| compound | symmetry | system | theory | result |
|---|---|---|---|---|
| HgZnSn2Sb4 | I-4 | - | r2SCAN+rVV10 | volume 32.6 Å³ per atom |
| Ag2SnSe2S | Cmc21 | - | HSE06 | calculated band gap 0.82 eV |
| SrRh2As2 | I4/mmm | (001) surface | r2SCAN | work function 1.61 eV |
| Ta2NbS6 | C2/m | - | r2SCAN | bulk modulus 33 GPa |